{"compound": "SrSi6N8", "space_group": "#44", "method": "DFT (r2SCAN)", "band edge's slope at 300 K (conduction edge at a fixed lattice) [meV/K]": -0.30, "band edge's zero point shift (conduction edge at a fixed lattice) [meV]": -256, "band edge's shift at 300 K (conduction edge at a fixed lattice) [meV]": -307}
{"compound": "Mg2CdTe3", "space_group": "Cc", "method": "DFT (r2SCAN)", "band edge's slope at 300 K (valence edge at a fixed lattice) [meV/K]": 0.35, "band edge's zero point shift (valence edge at a fixed lattice) [meV]": 49, "band edge's shift at 300 K (valence edge at a fixed lattice) [meV]": 130}
{"compound": "scheelite-type strontium molybdate", "method": "DFT (r2SCAN)", "band edge's slope at 300 K (valence edge at a fixed lattice) [meV/K]": 0.58, "band edge's zero point shift (valence edge at a fixed lattice) [meV]": 306, "band edge's shift at 300 K (valence edge at a fixed lattice) [meV]": 413}
{"compound": "InNbO4", "space_group": "P2/c", "method": "DFT (r2SCAN)", "band edge's slope at 300 K (conduction edge at a fixed lattice) [meV/K]": -0.20, "band edge's zero point shift (conduction edge at a fixed lattice) [meV]": -203, "band edge's shift at 300 K (conduction edge at a fixed lattice) [meV]": -233}
{"compound": "Zn2TeSe", "space_group": "#115", "method": "DFT (r2SCAN)", "band edge's slope at 300 K (conduction edge at a fixed lattice) [meV/K]": -0.16, "band edge's zero point shift (conduction edge at a fixed lattice) [meV]": -20, "band edge's shift at 300 K (conduction edge at a fixed lattice) [meV]": -57}
{"compound": "silicon carbide (SiC)", "space_group": "#156", "method": "DFT (r2SCAN)", "band edge's slope at 300 K (valence edge at a fixed lattice) [meV/K]": 0.11, "band edge's zero point shift (valence edge at a fixed lattice) [meV]": 112, "band edge's shift at 300 K (valence edge at a fixed lattice) [meV]": 127}
{"compound": "andalusite (Al2SiO5)", "method": "DFT (r2SCAN)", "band edge's slope at 300 K (conduction edge at a fixed lattice) [meV/K]": -0.25, "band edge's zero point shift (conduction edge at a fixed lattice) [meV]": -255, "band edge's shift at 300 K (conduction edge at a fixed lattice) [meV]": -289}
{"compound": "Lu4Zr3O12", "space_group": "P1", "method": "DFT (r2SCAN)", "band edge's slope at 300 K (conduction edge at a fixed lattice) [meV/K]": -0.43, "band edge's zero point shift (conduction edge at a fixed lattice) [meV]": -386, "band edge's shift at 300 K (conduction edge at a fixed lattice) [meV]": -453}
{"compound": "AuP", "space_group": "#74", "method": "DFT (r2SCAN)", "band edge's slope at 300 K (conduction edge at a fixed lattice) [meV/K]": -0.15, "band edge's zero point shift (conduction edge at a fixed lattice) [meV]": -15, "band edge's shift at 300 K (conduction edge at a fixed lattice) [meV]": -50}
{"compound": "CdZn3Te4", "space_group": "#215", "method": "DFT (r2SCAN)", "band edge's slope at 300 K (conduction edge at a fixed lattice) [meV/K]": -0.14, "band edge's zero point shift (conduction edge at a fixed lattice) [meV]": -15, "band edge's shift at 300 K (conduction edge at a fixed lattice) [meV]": -49}
{"compound": "In4AsP3", "space_group": "#38", "method": "DFT (r2SCAN)", "band edge's slope at 300 K (valence edge at a fixed lattice) [meV/K]": 0.13, "band edge's zero point shift (valence edge at a fixed lattice) [meV]": 22, "band edge's shift at 300 K (valence edge at a fixed lattice) [meV]": 51}
{"compound": "beta-calcium metasilicate", "space_group": "#2", "method": "DFT (r2SCAN)", "band edge's slope at 300 K (valence edge at a fixed lattice) [meV/K]": 0.62, "band edge's zero point shift (valence edge at a fixed lattice) [meV]": 492, "band edge's shift at 300 K (valence edge at a fixed lattice) [meV]": 598}
{"compound": "ScGaO3", "space_group": "C2/c", "method": "DFT (r2SCAN)", "band edge's slope at 300 K (valence edge at a fixed lattice) [meV/K]": 0.41, "band edge's zero point shift (valence edge at a fixed lattice) [meV]": 306, "band edge's shift at 300 K (valence edge at a fixed lattice) [meV]": 367}
{"compound": "chalcopyrite silver gallium selenide", "space_group": "#122", "method": "DFT (r2SCAN)", "band edge's slope at 300 K (valence edge at a fixed lattice) [meV/K]": -0.06, "band edge's zero point shift (valence edge at a fixed lattice) [meV]": 18, "band edge's shift at 300 K (valence edge at a fixed lattice) [meV]": -6}
{"compound": "BaNiO2", "space_group": "#63", "method": "DFT (r2SCAN)", "band edge's slope at 300 K (valence edge at a fixed lattice) [meV/K]": 0.37, "band edge's zero point shift (valence edge at a fixed lattice) [meV]": 122, "band edge's shift at 300 K (valence edge at a fixed lattice) [meV]": 204}
{"compound": "In7AlP8", "space_group": "#216", "method": "DFT (r2SCAN)", "band edge's slope at 300 K (valence edge at a fixed lattice) [meV/K]": 0.13, "band edge's zero point shift (valence edge at a fixed lattice) [meV]": 28, "band edge's shift at 300 K (valence edge at a fixed lattice) [meV]": 55}
{"compound": "calcium stannate (CaSnO3)", "space_group": "#62", "method": "DFT (r2SCAN)", "band edge's slope at 300 K (conduction edge at a fixed lattice) [meV/K]": -0.27, "band edge's zero point shift (conduction edge at a fixed lattice) [meV]": -157, "band edge's shift at 300 K (conduction edge at a fixed lattice) [meV]": -200}
{"compound": "Ca3(BO3)2", "space_group": "R-3c", "method": "DFT (r2SCAN)", "band edge's slope at 300 K (valence edge at a fixed lattice) [meV/K]": 0.48, "band edge's zero point shift (valence edge at a fixed lattice) [meV]": 355, "band edge's shift at 300 K (valence edge at a fixed lattice) [meV]": 431}
{"compound": "Cu2SiSe3", "space_group": "Cc", "method": "DFT (r2SCAN)", "band edge's slope at 300 K (conduction edge at a fixed lattice) [meV/K]": -0.18, "band edge's zero point shift (conduction edge at a fixed lattice) [meV]": -29, "band edge's shift at 300 K (conduction edge at a fixed lattice) [meV]": -67}
{"compound": "alpha-quartz silica", "method": "DFT (r2SCAN)", "band edge's slope at 300 K (conduction edge at a fixed lattice) [meV/K]": -0.37, "band edge's zero point shift (conduction edge at a fixed lattice) [meV]": -262, "band edge's shift at 300 K (conduction edge at a fixed lattice) [meV]": -324}
{"compound": "β-silver gallium oxide", "method": "DFT (r2SCAN)", "remark": "By 300 K the gap moves by over half of itself, which is too much for a theory of second order", "band edge's slope at 300 K (conduction edge at a fixed lattice) [meV/K]": 0.00, "band edge's zero point shift (conduction edge at a fixed lattice) [meV]": -53, "band edge's shift at 300 K (conduction edge at a fixed lattice) [meV]": -43}
{"compound": "Pt4SeS3", "space_group": "#115", "method": "DFT (r2SCAN)", "band edge's slope at 300 K (conduction edge at a fixed lattice) [meV/K]": -0.15, "band edge's zero point shift (conduction edge at a fixed lattice) [meV]": -18, "band edge's shift at 300 K (conduction edge at a fixed lattice) [meV]": -51}
{"compound": "high-temperature clinoenstatite (magnesium metasilicate)", "space_group": "#15", "method": "DFT (r2SCAN)", "band edge's slope at 300 K (conduction edge at a fixed lattice) [meV/K]": -0.32, "band edge's zero point shift (conduction edge at a fixed lattice) [meV]": -245, "band edge's shift at 300 K (conduction edge at a fixed lattice) [meV]": -291}
{"compound": "cuprite cuprous oxide", "method": "DFT (r2SCAN)", "band edge's slope at 300 K (valence edge at a fixed lattice) [meV/K]": -0.31, "band edge's zero point shift (valence edge at a fixed lattice) [meV]": -4, "band edge's shift at 300 K (valence edge at a fixed lattice) [meV]": -85}
{"compound": "Sc4C3", "space_group": "#220", "method": "DFT (r2SCAN)", "band edge's slope at 300 K (valence edge at a fixed lattice) [meV/K]": -0.11, "band edge's zero point shift (valence edge at a fixed lattice) [meV]": -8, "band edge's shift at 300 K (valence edge at a fixed lattice) [meV]": -30}
{"compound": "Cu2HgSiSe4", "space_group": "#31", "method": "DFT (r2SCAN)", "band edge's slope at 300 K (valence edge at a fixed lattice) [meV/K]": -0.01, "band edge's zero point shift (valence edge at a fixed lattice) [meV]": 13, "band edge's shift at 300 K (valence edge at a fixed lattice) [meV]": 6}
{"compound": "rock-salt PbTe", "space_group": "Fm-3m", "method": "DFT (r2SCAN)", "band edge's slope at 300 K (valence edge at a fixed lattice) [meV/K]": -0.03, "band edge's zero point shift (valence edge at a fixed lattice) [meV]": 7, "band edge's shift at 300 K (valence edge at a fixed lattice) [meV]": -1}
{"compound": "SnO", "space_group": "Pmn21", "method": "DFT (r2SCAN)", "band edge's slope at 300 K (valence edge at a fixed lattice) [meV/K]": 0.26, "band edge's zero point shift (valence edge at a fixed lattice) [meV]": 76, "band edge's shift at 300 K (valence edge at a fixed lattice) [meV]": 136}
{"compound": "orthorhombic silver indium sulfide", "method": "DFT (r2SCAN)", "band edge's slope at 300 K (conduction edge at a fixed lattice) [meV/K]": -0.11, "band edge's zero point shift (conduction edge at a fixed lattice) [meV]": -32, "band edge's shift at 300 K (conduction edge at a fixed lattice) [meV]": -53}
{"compound": "3R-molybdenum diselenide", "method": "DFT (r2SCAN)", "band edge's slope at 300 K (valence edge at a fixed lattice) [meV/K]": 0.02, "band edge's zero point shift (valence edge at a fixed lattice) [meV]": 5, "band edge's shift at 300 K (valence edge at a fixed lattice) [meV]": 9}
{"compound": "HfTi3O8", "space_group": "#2", "method": "DFT (r2SCAN)", "band edge's slope at 300 K (conduction edge at a fixed lattice) [meV/K]": -0.20, "band edge's zero point shift (conduction edge at a fixed lattice) [meV]": -297, "band edge's shift at 300 K (conduction edge at a fixed lattice) [meV]": -331}
{"compound": "SiN2", "space_group": "#205", "method": "DFT (r2SCAN)", "band edge's slope at 300 K (valence edge at a fixed lattice) [meV/K]": 0.08, "band edge's zero point shift (valence edge at a fixed lattice) [meV]": 186, "band edge's shift at 300 K (valence edge at a fixed lattice) [meV]": 194}